Computed values

compound  symmetry  system  functional  result
Fe4AuAl5  P4/mmm  197Au Mössbauer spectrum  r²SCAN  quadrupole splitting ΔE_Q of Au -0.93 mm/s; V_zz at the Au nucleus -8.80 ×10²¹ V/m²; EFG asymmetry parameter η at the Au site 0.00
AuSbSe3  C2/m, #12  197Au Mössbauer spectrum  r2SCAN+rVV10  quadrupole splitting ΔE_Q of Au 1.63 mm/s; V_zz at the Au nucleus 15.1 ×10²¹ V/m²; EFG asymmetry parameter η at the Au site 0.33
In2IrRhLa6  R-3, #148  193Ir Mössbauer spectrum  r²SCAN  quadrupole splitting ΔE_Q of Ir 0.94 mm/s; V_zz at the Ir nucleus 6.11 ×10²¹ V/m²; EFG asymmetry parameter η at the Ir site 0.00
IrO2H5Cl6  C2/c, #15  193Ir Mössbauer spectrum  r2SCAN+rVV10  quadrupole splitting ΔE_Q of Ir 4.37 mm/s; V_zz at the Ir nucleus 26.4 ×10²¹ V/m²; EFG asymmetry parameter η at the Ir site 0.67
IrNiMg4  P4/mmm, #123  193Ir Mössbauer spectrum  r²SCAN  quadrupole splitting ΔE_Q of Ir 2.22 mm/s; V_zz at the Ir nucleus 14.4 ×10²¹ V/m²; EFG asymmetry parameter η at the Ir site 0.00
C11H21AuCl4N2  Cmc21  197Au Mössbauer spectrum  r2SCAN+rVV10  quadrupole splitting ΔE_Q of Au 0.84 mm/s; V_zz at the Au nucleus 7.94 ×10²¹ V/m²; EFG asymmetry parameter η at the Au site 0.06
La2Ni3AuSb4  P-4m2  197Au Mössbauer spectrum  r²SCAN  quadrupole splitting ΔE_Q of Au -0.59 mm/s; V_zz at the Au nucleus -5.57 ×10²¹ V/m²; EFG asymmetry parameter η at the Au site 0.00
IrMnLi2O6  C2, #5  193Ir Mössbauer spectrum  r²SCAN  quadrupole splitting ΔE_Q of Ir 1.12 mm/s; V_zz at the Ir nucleus 7.10 ×10²¹ V/m²; EFG asymmetry parameter η at the Ir site 0.39
In3Au3Sb  R-3, #148  197Au Mössbauer spectrum  r²SCAN  quadrupole splitting ΔE_Q of Au 0.91 mm/s; V_zz at the Au nucleus 7.88 ×10²¹ V/m²; EFG asymmetry parameter η at the Au site 0.76
Ir2NiSc4  R-3m, #166  193Ir Mössbauer spectrum  r²SCAN  quadrupole splitting ΔE_Q of Ir -0.19 mm/s; V_zz at the Ir nucleus -1.20 ×10²¹ V/m²; EFG asymmetry parameter η at the Ir site 0.00
AuSc3Si3  C2/m, #12  197Au Mössbauer spectrum  r²SCAN  quadrupole splitting ΔE_Q of Au 1.67 mm/s; V_zz at the Au nucleus 15.6 ×10²¹ V/m²; EFG asymmetry parameter η at the Au site 0.26
Mg4Rh3Au  R-3m  197Au Mössbauer spectrum  r²SCAN  quadrupole splitting ΔE_Q of Au 0.34 mm/s; V_zz at the Au nucleus 3.23 ×10²¹ V/m²; EFG asymmetry parameter η at the Au site 0.00
GaZn2IrSr  P4/mmm, #123  193Ir Mössbauer spectrum  r²SCAN  quadrupole splitting ΔE_Q of Ir -0.15 mm/s
Sr4PtAu  P4/mmm  197Au Mössbauer spectrum  r²SCAN  quadrupole splitting ΔE_Q of Au -0.23 mm/s; V_zz at the Au nucleus -2.14 ×10²¹ V/m²; EFG asymmetry parameter η at the Au site 0.00
TiAuSi  Pnma  197Au Mössbauer spectrum  r²SCAN  quadrupole splitting ΔE_Q of Au -1.06 mm/s; V_zz at the Au nucleus -8.90 ×10²¹ V/m²; EFG asymmetry parameter η at the Au site 0.87
Mn4NiIrAl2  P-4m2  193Ir Mössbauer spectrum  r²SCAN  quadrupole splitting ΔE_Q of Ir -0.60 mm/s; V_zz at the Ir nucleus -3.87 ×10²¹ V/m²; EFG asymmetry parameter η at the Ir site 0.00
Au2Pd8S  P-1, #2  197Au Mössbauer spectrum  r²SCAN  quadrupole splitting ΔE_Q of Au 0.26 mm/s; V_zz at the Au nucleus 2.31 ×10²¹ V/m²; EFG asymmetry parameter η at the Au site 0.51
Mn4AuSiC2  P-6m2  197Au Mössbauer spectrum  r²SCAN  quadrupole splitting ΔE_Q of Au -1.37 mm/s; V_zz at the Au nucleus -12.9 ×10²¹ V/m²; EFG asymmetry parameter η at the Au site 0.00
InIr6La12  Im-3, #204  193Ir Mössbauer spectrum  r²SCAN  quadrupole splitting ΔE_Q of Ir 4.46 mm/s; V_zz at the Ir nucleus 28.6 ×10²¹ V/m²; EFG asymmetry parameter η at the Ir site 0.26
TaAuRb2Se4  Fddd, #70  197Au Mössbauer spectrum  r2SCAN+rVV10  quadrupole splitting ΔE_Q of Au -1.40 mm/s; V_zz at the Au nucleus -13.2 ×10²¹ V/m²; EFG asymmetry parameter η at the Au site 0.13
Hf4Ru3Ir  I4/mmm  193Ir Mössbauer spectrum  r²SCAN  quadrupole splitting ΔE_Q of Ir -0.19 mm/s; V_zz at the Ir nucleus -1.24 ×10²¹ V/m²; EFG asymmetry parameter η at the Ir site 0.00
IrMgLa2O6  R-3, #148  193Ir Mössbauer spectrum  r²SCAN  quadrupole splitting ΔE_Q of Ir -4.49 mm/s; V_zz at the Ir nucleus -26.0 ×10²¹ V/m²; EFG asymmetry parameter η at the Ir site 0.87
ZnIr2Hf3  Cmmm, #65  193Ir Mössbauer spectrum  r²SCAN  quadrupole splitting ΔE_Q of Ir 1.07 mm/s; V_zz at the Ir nucleus 6.90 ×10²¹ V/m²; EFG asymmetry parameter η at the Ir site 0.13
Al2Au2Ba  I4/mmm, #139  197Au Mössbauer spectrum  r²SCAN  quadrupole splitting ΔE_Q of Au 0.44 mm/s; V_zz at the Au nucleus 4.13 ×10²¹ V/m²; EFG asymmetry parameter η at the Au site 0.00
Nb2IrSi2  P4/mbm  193Ir Mössbauer spectrum  r²SCAN  quadrupole splitting ΔE_Q of Ir 0.00 mm/s; V_zz at the Ir nucleus -0.023 ×10²¹ V/m²; EFG asymmetry parameter η at the Ir site 0.00
IrRaK2O4  I-4m2, #119  193Ir Mössbauer spectrum  r²SCAN  quadrupole splitting ΔE_Q of Ir 8.60 mm/s; V_zz at the Ir nucleus 55.8 ×10²¹ V/m²; EFG asymmetry parameter η at the Ir site 0.00
C15H19AuClN3O  P-1, #2  197Au Mössbauer spectrum  r2SCAN+rVV10  quadrupole splitting ΔE_Q of Au -6.97 mm/s; V_zz at the Au nucleus -65.7 ×10²¹ V/m²; EFG asymmetry parameter η at the Au site 0.01
Sc4AuSe2S  P2/m, #10  197Au Mössbauer spectrum  r²SCAN  quadrupole splitting ΔE_Q of Au 2.85 mm/s; V_zz at the Au nucleus 23.9 ×10²¹ V/m²; EFG asymmetry parameter η at the Au site 0.90
Ir3CeB2  P6/mmm, #191  193Ir Mössbauer spectrum  r²SCAN  quadrupole splitting ΔE_Q of Ir 1.24 mm/s; V_zz at the Ir nucleus 7.22 ×10²¹ V/m²; EFG asymmetry parameter η at the Ir site 0.85
Ir2La3Si4  C2/m, #12  193Ir Mössbauer spectrum  r²SCAN  quadrupole splitting ΔE_Q of Ir 4.98 mm/s; V_zz at the Ir nucleus 29.5 ×10²¹ V/m²; EFG asymmetry parameter η at the Ir site 0.77
Ir3TaY2  P63/mmc, #194  193Ir Mössbauer spectrum  r²SCAN  quadrupole splitting ΔE_Q of Ir 2.64 mm/s; V_zz at the Ir nucleus 16.0 ×10²¹ V/m²; EFG asymmetry parameter η at the Ir site 0.67
IrCrGaO6  P42nm, #102  193Ir Mössbauer spectrum  r²SCAN  quadrupole splitting ΔE_Q of Ir -5.25 mm/s; V_zz at the Ir nucleus -31.1 ×10²¹ V/m²; EFG asymmetry parameter η at the Ir site 0.77